Crystal & Space group & Case & Theory & Remark & Result \\
\hline
(101)-oriented α-cristobalite SiO₂ with surface concentrations of 2.4 × 10¹⁴ OSi(CH3)3/cm² and 2.4 × 10¹⁴ OH/cm² & - & C atom (in CO2; bonded to 2 O, and to C of the surface) of reacted CO2 (turned into C2H3O2 (with CH3 from the slab, on Si)), coverage 0.61 × 10¹⁴ cm⁻² & HSE06 ΔSCF on r2SCAN+rVV10 geometries & its lab check passed, but had no case like this; one of several forms of this termination; other products may be lower; less sure, as electrons probably drifted into a level that the hole pulls down & C 1s XPS peak position on a binding-energy scale zeroed at the adsorbate-free surface's vacuum level and calibrated with one measured line 294.34 eV \\
germanium & Fd-3m, no. 227 & under (111)[-1-12] shear, all other stress components relaxed & RPBE & the same calculation in r2SCAN missed its lab check; in r2SCAN an instability sets in before the peak & ideal shear strength (first maximum of the true stress) 7.27 GPa \\
I-precovered Rh(111) (6.0 × 10¹⁴ I cm⁻²): H₂* → 2 H* & - & surface cell area 1.01 nm² & RPBE//rev-vdW-DF2 & - & activation energy from the adsorbed reactant 0.02 eV; reverse barrier height, Eb,rev, from products at infinite separation on the surface 0.35 eV; energy of the activated complex relative to the reactant in the gas phase 0.08 eV; ΔEa,app (covered − clean), with gas-phase reference states 0.27 eV \\
interstitial O in amorphous In-Ga oxide (In:Ga = 1:1) & - & at a site where it rests at charge 0 as a peroxide ion, with O bonded to Ga at 1.93 Å, Ga at 1.94 Å, and O bonded to Ga at 1.98 Å, In at 2.15 Å & DD-PBE0 & a learned potential made the glass; not checked against measurements, and a related check on crystals missed; a single hole may be bound too weakly; one site in one model; includes a lasting rearrangement of the glass & correlation energy U -0.29 eV \\
the reaction Mo(CH2CHCH2)Cp(CO)* → Mo(CH2CHCH2)(Cp)* + CO* on Mo(321) & - & - & RPBE//rev-vdW-DF2 & this method puts whole depositions too far uphill & reaction energy at infinite separation of the adsorbed species 0.03 eV \\
V_O in a-In-Zn-O (In:Zn = 2:1) & - & 168-atom cell, configuration 3 & HSE06 & a learned potential made the glass; not checked against measurements; the RPA puts such levels lower in energy; corrected for the glass's own relaxation & E_CBM − ε(+2/0), each charge state in its own ground-state site -0.44 eV \\
sulfur–antimony neutral-atom pair in isolation & - & state: lowest found, ratio: interaction energy / unscreened nuclear repulsion energy & scalar-relativistic r2SCAN & not checked against measurements & φ(r = 1.2 Å) 0.00619; φ(r = 1.3 Å) 0.00442; φ(r = 1.4 Å) 0.00301; φ(r = 1.5 Å) 0.00192; φ(r = 1.6 Å) 0.00108; φ(r = 1.8 Å) 1.96e-05 \\
an isolated pair of neutral B and Ne atoms & - & lowest electronic state found, head-on collision, by centre-of-mass energy & scalar-relativistic Hartree-Fock & not checked against measurements & internuclear separation at closest approach for E = 1000 eV 0.2221 Å; internuclear separation at closest approach for E = 3000 eV 0.1202 Å \\
amorphous InGaZnO₄ cooled from the melt at 270 K/ps & - & O atom (bonded to 1 In, 1 Ga and 1 Zn; 3.04 Å from the defect) at interstitial H (charge -1; as a hydroxyl; nearest metals Zn at 2.5 Å, In at 2.5 Å, In at 2.7 Å, Zn at 2.7 Å and Zn at 2.8 Å) & r²SCAN & not checked against measurements; a learned potential made the glass; the structure isn't a minimum in HSE06; it may ionize in a larger cell; metals trap two of the electrons, and in HSE06 such forms are almost never as stable as charge +1; includes a lasting rearrangement of the glass; without the cell's charged background, about 0.2 eV higher per unit of positive charge; with the core hole its sign may differ & O 1s binding energy shift without final-state effects, relative to the O average in the defect-free film -0.21 eV; initial-state oxygen 1s core-electron binding energy minus that of the same atom without the defect -0.15 eV \\
Si(110), with one H on each top Si atom & - & etch step (*Si)(*SiH)2SiF + HCl(g) → (*SiH)2SiClF + *SiH (HCl breaking the Si-Si back bond), 1.25 nm² cell & transition-state theory on HSE06-D3(BJ)//r2SCAN+rVV10 with a CCSD(T) cluster correction & r2SCAN+rVV10 missed its lab check on barriers & log10 of the rate of passage through the TS in s⁻¹ per free site from the gas-phase reactant at 1 Torr and 25 °C -33.3; log10 of the rate of passage through the TS in s⁻¹ per free site from the gas-phase reactant at 1 Torr and 250 °C -17.8; log10 of the rate of passage through the TS in s⁻¹ per free site from the gas-phase reactant at 1 Torr and 600 °C -9.3; log10 of the forward rate constant (s⁻¹) at 25 °C, starting from the adsorbed reactant -27.6; log10 of the forward rate constant (s⁻¹) at 250 °C, starting from the adsorbed reactant -10.7 \\
CH₂C(O)CHC(CH₂)O* dissociation into CH₂CCHC(CH₂)O* + O* on ScSi(010) (Sc/Si termination, c < a < b setting) & - & - & harmonic transition-state theory on optB88-vdW//rev-vdW-DF2 & the same calculation in rev-vdW-DF2 missed its lab check on barriers; the program warned about an electronic state & log10(k_rev/s⁻¹) at 300 °C, per site at unit coverages -1.7 \\
aqueous conversion of [WO2(C2H3O2)(OH)2(H2O)]⁻ (distorted octahedral, singlet, ligand bound by 1 carboxyl O) to [WO2(C2H3O2)(OH)2]⁻ (octahedral, singlet, ligand bound by 2 carboxyl O) & - & balanced by liquid water; ligand, in any protonation state: acetate & PBE0-D3(BJ)/SMD//B3LYP-D4 with no outer waters & not checked against measurements & standard Gibbs energy difference (products − reactants) at 25 °C -3.8 kJ/mol \\
GaN & P63mc & wurtzite structure, in shear on (0001) along [2-1-10], other stresses relaxed & PBEsol & not checked against measurements & shear strain (engineering) at peak stress 31.5 % \\
gas-phase dissociative electron attachment e⁻ + Hf(SiMe3)Cl3 → Hf(SiMe3)Cl2⁻ + Cl & - & - & B2GP-PLYP-D3(BJ)//ωB97X-D3(BJ) & not checked against measurements; a ground state's spin is unsure & thermochemical reaction threshold ΔE(0 K) 4.49 eV \\
A-lanthanum oxide & - & nearest-neighbor V(La)–V(O) pair, charge -2, spin 1/2, on the O site with 4 La at a mean 2.39 Å, about Cs symmetry, nucleus: O with 6 La at 2.65 to 2.88 Å, 5.11 Å from the atom with the most spin & HSE06 & - & ¹⁷O Fermi contact term -3.21 MHz; uniaxial hyperfine constant b of the oxygen-17 nucleus (A∥ = a + 2b) -1.31 MHz; CQ(¹⁷O) 0.85 MHz; quadrupolar asymmetry parameter ηQ 0.68; integrated spin magnetization in the atom's Voronoi volume 0.034 electrons; Np↑ − Np↓ in the atom's PAW sphere 0.003 electrons \\
beta-silicon nitride & - & nearest-neighbor Ti(Si)–V(N) pair, charge +1, on the N site with 3 Si at 1.73 Å, atom: Ti with 4 N at 1.86 to 2.76 Å, part of the defect & r²SCAN & the vacancy's electrons may be shared out unevenly & Ti Bader charge q (ground state) 1.93 e \\
bare, distorted (100) surface of cubic TaN & - & surface N atom (bonded to 4 Ta, and to Si of the adsorbate; 0.3 Å above the adsorbate-free surface's top heavy atom) beside reacted SiCl4 (split into Si (on N) and 4 × Cl (on Ta)), coverage 0.65 × 10¹⁴ cm⁻² & r2SCAN+rVV10 & the thin slab distorts; the surface is metastable, as it has a lower form; other products may be lower & minimum N–Ta bond length 2.24 Å; distance from N to its farthest bonded Ta neighbor 2.25 Å; length of the N-Si bond to the adsorbed species 1.85 Å \\
Re on Mo's site beside an adatom of H in free-standing monolayer 2H-MoTe2 & - & - & r2SCAN+rVV10+SOC & the same atoms are lower as another defect; such values missed their lab check & transition level ε(0/-1) measured from the VBM 0.99 eV; transition level ε(0/-1) measured down from the CBM 0.05 eV; Fermi-level position of the 0/-1 charge-state transition, with the vacuum level as zero -3.95 eV \\
Gd-doped zinc-blende Al₀.₈₃Sc₀.₁₇N (8.33% of cations replaced) & - & 0 GPa, Al₃₆Sc₈Gd₄N₄₈ quasirandom supercell, single configuration & LDA & not checked against measurements & unit-cell parameter a 4.492 Å \\
copper (110) surface, bare before adsorption, with 5.6 × 10¹⁴ H atoms/cm² adsorbed & - & 0.72 nm² surface cell & r2SCAN+rVV10 & - & avg. Bader partial charge, added H on 3 Cu -0.30 e; mean H-Cu bond length for added H bonded to 3 Cu 1.731 Å \\
the gas-phase dissociative ionization e⁻ + ZnHI → ZnH + I⁺ + 2 e⁻ & - & - & B2GP-PLYP-D3(BJ)//ωB97X-D3(BJ) & not checked against measurements & thermochemical reaction threshold ΔE(0 K) 13.66 eV \\
C11b WSi₂ (114)[1-10] symmetric tilt grain boundary containing interstitial F & - & 0.82 nm² per solute atom & PBEsol & not checked against measurements & segregation energy at the most stable site, relative to an interstitial site in bulk WSi₂ (negative = favourable) -3.27 eV \\
Pca2₁ HfO₂ with La on 6.25% and Nb on 6.25% of the cation sites & - & (001) layer strained biaxially by -2%, random alloy modelled by a single Hf₂₈La₂Nb₂O₆₄ SQS, no domain walls, long axis as 1 and polarization direction as 3, fluorite taken as the nonpolar reference & r²SCAN & not checked against measurements & C44 93 GPa; C55 95 GPa; C66 142 GPa \\
α-alumina & R-3c, no. 167 & point defect Ni(Al), most favourable atomic arrangement for each defect charge & r²SCAN & the supercell may bias an open shell's anisotropy; not checked against measurements & P_min (q = 0), lowest principal value of the elastic dipole tensor Pij (P > 0 for expansion) -1.3 eV; middle principal value of the elastic dipole tensor Pij at q = 0 (positive = expands the crystal) 3.7 eV; highest principal component of the elastic dipole tensor, P_max (charge state 0, positive for expansion of the host) 4.6 eV \\